Calculations on molybdenum-site rhenium (ReMo) in 3R-MoS₂ with DD-RSH-CAM (remark: this charge state isn't settled) yield a distance from the Re atom to its nearest neighbour, S (charge -1) of 2.33 Å and a displacement of the Re atom from the lattice site (charge -1) of 0.23 Å.
With RPBE//r2SCAN+rVV10, we obtain for the reaction Ni* + Cl* + CH3SH(g) → Ni(SCH3)* + HCl(g) at a top Ni atom (originally bonded to 5 Cl) on NiCl2(10-14) (1.44 nm² cell) (remark: not checked against measurements) a reaction energy of the ligand's uptake of 0.23 eV.
With PBEsol ΔSCF on r2SCAN+rVV10 geometries, we obtain for a surface N atom (bonded to H and Si, and to Si of the adsorbate; accepting an H bond from N, donating an H bond to N; level with the adsorbate-free surface's top heavy atom) beside the adsorbed product of the step N-H* + SiPh(OMe)3 → N-SiPh(OMe)2* + MeOH on β-Si₃N₄(0001) slab terminated by 6.0 NH₂ and 6.0 NH per square nanometer of surface (adsorbed at a surface density of 0.67 × 10¹⁴ per cm²) (remark: its lab check passed, but had no case like this; the product may have lower forms) a core-level N 1s binding energy (from the vacuum level of the adsorbate-free surface, calibrated to one measured line) of 401.45 eV and a core-level N 1s binding-energy shift (relative to the substrate's own line) of 0.90 eV.
Calculations on a single Ru adatom on 1 ML pseudomorphic W/Ta(110) with transition-state theory on PBEsol with r2SCAN+rVV10's prefactor (remark: not checked against measurements; the added element's arrangement is assumed) yield a rate per path of hopping in the easiest direction (25 °C) of 0.0041 s⁻¹, a rate per path of hopping in the easiest direction (100 °C) of 3.2 s⁻¹, a rate per path of hopping in the easiest direction (250 °C) of 6400 s⁻¹ and a rate per path of hopping in the easiest direction (400 °C) of 430000 s⁻¹.
Calculations on the reaction of [Ge(OH)₅]⁻ with C₂H₅NO₂ in water to give [Ge(C₂H₄NO₂)(OH)₄]⁻ and H₂O (ligand, in any protonation state: glycinate) with r2SCAN-D4/SMD//B3LYP-D4 with no outer waters (remark: not checked against measurements, and ωB97M-V/SMD's mean absolute error on binding constants is 8.1 log units) yield a log10 of the equilibrium constant at 25 °C of 3.4.
With HSE06 at r2SCAN's lattice, we obtain for the platinum–hydrogen complex (Pt_Si–Hᵢ) in diamond cubic Si (charge state -1, C1 symmetry, close to Cs) (remark: the ground state's spin is unsure) a bond length H-Pt (at the defect, 64-site cell, one k-point) of 1.611 Å.
Calculations on an O atom (bonded to 1 In, 1 Ga and 1 Zn; to 1 In, 1 Ga and 2 Zn without the defect; 1.49 Å from the defect) at an O vacancy holding one H (charge +1; as H on metal; the missing O was bonded to 2 In and 1 Ga; nearest metals Ga at 1.9 Å, In at 2.4 Å, In at 2.9 Å, Zn at 3.3 Å and Zn at 4.0 Å) in low-density non-crystalline InGaZnO₄ (mass density 4.75 g/cm³) with DFT-r2SCAN (remark: not checked against measurements; a learned potential made the glass; without the cell's charged background, about 0.2 eV higher per unit of positive charge; with the core hole its sign may differ) yield an initial-state O 1s binding-energy shift (relative to its element's mean in the defect-free film) of 0.20 eV and an initial-state O 1s binding-energy shift (relative to the same atom without the defect) of 0.35 eV.
With RPBE on r2SCAN geometries, we obtain for cobalt diffusing by the vacancy mechanism in TaC (space group Fm3̄m) (replacing carbon, with a carbon-site vacancy as its partner) (remark: the same calculation in r2SCAN missed its lab check) an activation energy of diffusion at a fixed vacancy concentration of 2.27 eV.
Calculations on Cl⁺ fragment ion production via e⁻ + HfF₂Cl → HfF₂ + Cl⁺ + 2e⁻ in the gas phase with PBE0-D3(BJ)//ωB97X-D3(BJ) (remark: not checked against measurements; the spin-orbit correction may lower a closed shell slightly too much) yield a thermochemical threshold energy at 0 K of 18.21 eV.
With PBE0-D3(BJ)//ωB97X-D3(BJ), we obtain for the electron-induced ion-pair dissociation of gaseous TaF₅(CO) into CO⁺ and TaF₅⁻ (remark: not checked against measurements) a thermochemical threshold energy at 0 K of 13.26 eV.
Calculations on thermal ALD of PtSi on Si-terminated PtSi(011) (axes b < a < c) from Pt(CH3)2(cod), then SiHCl3, then H2 (doses: 10 Pa for 2 s then 100 Pa for 10 s then 100 Pa for 10 s, with 5 s purges, cod: 1,5-cyclooctadiene) with a mean-field microkinetic model on optB88-vdW//rev-vdW-DF2 (worse than guessing on published processes) (remark: this model missed its lab check; growth from the precursor alone may be false; the model has no sink for the precursor's carbon, so any that stays limits growth; some by-products' volatility is assumed; no growth of PtSi; that may be false, as this functional puts deposition too far uphill; not yet steady) yield a net Pt growth per cycle (400 °C) of 0.00 atoms/nm² and a net Si growth per cycle (400 °C) of -0.011 atoms/nm².
Calculations on the aqueous reaction Si(OH)₃-NHSiH₃ + HF₂⁻ (Si–N scission, SiN_x cluster model) (3 extra explicit H2O, [etchant] = 1 M, associative pathway) with PBE0-D3(BJ)/SMD//B3LYP-D4 (remark: this method missed its lab check; the change with temperature is unreliable; ωB97M-V's Si-N barriers are far below those from measured etch rates) yield a log10 of the Eyring rate per bond in s⁻¹ (80 °C, 1 mol/L of etchant) of 3.0.
With DFT-HSE06, we obtain for P21/c HfO₂ doped with 6.25% Si on cation sites, the dopants filling adjacent cation planes in turn perpendicular to the b axis of the polar phase (unstrained Hf₃₀Si₂O₆₄ supercell) (remark: not checked against measurements) a computed band gap (counting any defect levels) of 5.83 eV.
Calculations on the electron-induced ion-pair dissociation of gaseous Fe(CO)₃(PH₃) into PH₃⁺ and Fe(CO)₃⁻ with ωB97M-V//ωB97X-D3(BJ) (remark: not checked against measurements; a ground state's spin is unsure) yield a thermochemical threshold energy at 0 K of 9.64 eV.
Calculations on an inhibitor layer of aniline (bound by aniline + F* → C6H6N* + HF) on SiO₂ (amorphous, 4.1 surface F per nm²) (1.45 nm² of surface per supercell) with r2SCAN+rVV10 (remark: this method missed its lab check on layers' densities and losses; one patch of a glass that a learned potential made; the full layer is unfavourable at 200 °C and 100 Pa; the slab has a lower form; this layer may not form) yield a reaction energy per added molecule (from 2.8 to 3.4 per nm²) of 0.53 eV and a reaction energy per added molecule (from 3.4 to 4.1 per nm²) of 1.17 eV.
With B2GP-PLYP-D3(BJ)//ωB97X-D3(BJ), we obtain for the gas-phase dissociative electron attachment e⁻ + SiH2(PMe3) → SiH(PMe3) + H⁻ (remark: not checked against measurements) a thermochemical threshold energy at 0 K of 2.64 eV.